Computed values

Crystal; Symmetry; Method; Remark; Highest-frequency Γ mode without LO–TO splitting [cm⁻¹]; measured
tin dioxide; P4_2/nmc, No. 137; DFT (PBE); without LO-TO splitting; 663; SnO2 (rutile, P42/mnm): highest zone-centre phonon 782 cm⁻¹ (single crystal, B2g, Raman active)